## bare MgO(100), W atom (bonded to 4 N, and to O of the surface) of intact adsorbed W(NtBu)2(NMe2)2, coverage 0.57 per nm²
PBEsol ΔSCF on r2SCAN+rVV10 geometries results
remark: its lab check passed, but had no case like this; its calibration, in a metal, may not carry over; less sure for a transition metal in a compound
W 4f7/2 BE (vs. E_vac of the adsorbate-free surface, one-point calibration to experiment): 37.65 eV

## clean Co(0001), W atom (bonded to 6 C, and to 2 Co of the surface) of intact adsorbed W(CO)6, surface coverage 1.19 nm⁻²
RPBE ΔSCF on r2SCAN+rVV10 geometries results
remark: its lab check passed, but had no case like this; its calibration, in a metal, may not carry over; at best metastable, as a reacted form is lower; less sure for a transition metal in a compound
W 4f7/2 binding energy (referenced to the Fermi level, calibrated to one measured line): 31.16 eV

## bare monoclinic HfO2(-111), W atom (in F5W; bonded to 5 F, and to 2 O of the surface) of the adsorbed product of the step WF6 → WF5* + F*, coverage 0.76 per nm²
r2SCAN ΔSCF on r2SCAN+rVV10 geometries results
remark: its lab check passed, but had no case like this; its calibration, in a metal, may not carry over; the product may have lower forms; less sure, as electrons probably drifted into a level that the hole pulls down; functionals disagree widely; less sure for a transition metal in a compound
W 4f7/2 BE (vs. E_vac of the adsorbate-free surface, one-point calibration to experiment): 42.44 eV

## orthorhombic Hf0.5Zr0.5O2 film between (001)-oriented tungsten electrodes, W atom (bonded to 1 H at 1.85 Å and 10 W at 2.74 to 3.23 Å; bonded to the added H; 3.1 Å into the electrode from the electrode's outer plane that the polarization points away from) at interstitial H (3.0 Å into the electrode from the electrode's outer plane that the polarization points towards) in a stack
PBEsol ΔSCF on r2SCAN geometries results
remark: atoms' shifts narrowly missed their lab check; one small model of the interface
W 4f7/2 BE (vs. EF, calibrated to one measured line): 31.18 eV
W 4f binding energy shift with respect to the average peak position within the electrode without the defect: 0.14 eV
initial-state (IS) core-level shift ΔEIS of W 4f, with the mean binding energy inside the electrode of the defect-free system taken as zero: 0.17 eV
W 4f final-state shift vs. the mean peak position in the electrode interior in the absence of the defect: -0.03 eV

## bare W(110), surface W atom (bonded to 10 W, and to O of the adsorbate; 0.1 Å above the adsorbate-free surface's top heavy atom) beside intact adsorbed MeSO3H, coverage 0.88 per nm²
PBEsol ΔSCF on r2SCAN+rVV10 geometries results
remark: its lab check passed, but had no case like this; at best metastable, as a reacted form is lower
W 4f7/2 binding energy (referenced to the Fermi level, calibrated to one measured line): 31.50 eV
EB(W 4f7/2) − EB(substrate W 4f7/2): 0.11 eV

## adsorbate-free cubic-phase TaN(100) with structural distortion, W atom (bonded to 4 N, and to N of the surface) of intact adsorbed W(NtBu)2(NMe2)2, surface coverage 0.65 nm⁻²
r2SCAN ΔSCF on r2SCAN+rVV10 geometries results
remark: its lab check passed, but had no case like this; the thin slab distorts; the surface is metastable, as it has a lower form; the slab is probably too thin, so it may be 0.4 eV off; its calibration, in a metal, may not carry over; at best metastable, as a reacted form is lower; a bond of the surface opens; less sure for a transition metal in a compound
W 4f7/2 binding energy (referenced to the Fermi level, calibrated to one measured line): 32.88 eV

## bare TiN(100), W atom (bonded to 5 Cl, and to N of the surface) of intact adsorbed WCl5, coverage 0.86 per nm²
r2SCAN ΔSCF on r2SCAN+rVV10 geometries results
remark: its lab check passed, but had no case like this; its calibration, in a metal, may not carry over; about the mean of a spin-split line; less sure for a transition metal in a compound
W 4f7/2 binding energy (referenced to the Fermi level, calibrated to one measured line): 32.18 eV